Crystal & System & Method & Remark & Segregation energy from its most stable site in bulk Cu (negative if bound) [eV] \\
\hline
interstitial carbon at the asymmetric 35.4° Σ27 grain boundary (1 $\bar{4}$ 1)/($\bar{1}$1 $\bar{4}$ 5) in face-centred cubic copper & 65 sites prescreened with a machine-learned potential, this one at rank 2 from the most stable, 1.23 solute atoms per square nanometre & r2SCAN & not checked against measurements & -0.96 \\